H interstitial migration in niobium nitride (Nb₄N₃) in No. 139 (at the highest-energy saddle point for 3D diffusion, H coordinated by 1 N) was studied in r²SCAN, where its lower H vibrational frequency ħω normal to the jump path in a rigid host lattice equals 205 meV and its higher vibrational energy ħω of H perpendicular to the migration path (host atoms fixed) equals 345 meV.

Within r²SCAN, interstitial H in Ta in P42/mnm (another low site, H next to 4 Ta, 1.93 Å from the nearest ideal Ta site) is found to have a lowest of the three local vibrational mode energies of H (host atoms fixed) of 113 meV, a second-lowest of the three local vibrational mode energies of H (host atoms fixed) of 150 meV and a ħω_max of the three H modes (fixed host) of 157 meV.